DFT results

Task: estimate the r²SCAN+rVV10 result for C7H4S3 (C2/c).
Answer: cell volume per atom 12.8 Å3/atom

Q: What does r²SCAN+rVV10 give for AlFrS3 (P2_1/c)?
A: The cell volume per atom is 28.8 Å3/atom.